Computed values

Within r²SCAN with HSE06 band edges, Sc5Sn3 on Ge(001) (remark: this method failed its lab check) is found to have an electron Schottky barrier of 0.31 eV and a hole Schottky barrier of 0.34 eV.
NiAl(110) covered by Pd(100) was studied in r²SCAN+rVV10, where its interfacial work of separation equals 4.17 J m⁻², its shortest nearest-neighbor distance across the interface equals 2.52 Å and its ΔΦ (Pd relative to NiAl) equals 0.27 eV.
Within r²SCAN+rVV10, PbZrO3(100) covered by YGe(010) (remark: this method failed a lab check: work of separation) is found to have an interfacial work of separation of 1.13 J m⁻².
Within HSE, the junction between (0001)-oriented Y3Si5 and (111)-oriented Si (remark: an idealized interface; the same calculation in r2SCAN failed its lab check) is found to have an electron Schottky barrier height of 0.19 eV and a valence-band Schottky barrier of 0.96 eV.